Simulation summary

Formula  Case  Method  Remark  Vertical ionization energy [eV]  VEA [eV]  EA_ad [eV]  Vertical detachment energy of the anion [eV]
gaseous AlMe(nBu)  name: butyl(methyl)aluminium  r2SCAN-D4//ωB97X-D3(BJ)  not checked against measurements  6.72  0.35  0.79  1.03